Computed values

At the r2SCAN+DMFT at 600 K with no U on the anions and no 4f levels on trivalent Ce level, CeTiN2 [Pnma] (double counting: following, bands: r2scan, kelvin: 600, wavelength: 5000) shows a paramagnet's gap in DMFT's optics of 0.0 eV, a reflectance at 5000 nm by DMFT of 87 %, a solar absorptance of a flat surface by DMFT of 62 % and a daylight transmittance of a metal's 10 nm film by DMFT of 49 %.
According to phonons alone in r2SCAN, at 300 K, Zr2B2N [R-3m] (spin-orbit: if heavy) has a phonon-limited resistivity at 300 K of 12.56 μΩ cm and a mean free path of electrons at 300 K in r2SCAN, with any correction for spin-orbit coupling of 10.1 nm.
At the r2SCAN+U level, CoKMn2O6 [C2/m, monoclinic] (remark: the magnetic order is undecided) shows a largest atomic moment of 2.66 μB, a magnetisation of 0.52 T and a lead of parallel spins over the best other order of 0.0 meV per magnetic atom.
According to r2SCAN, IrLaRu3Sn6Te6 [R-3, rhombohedral] has a net moment of 0.00 μB per atom.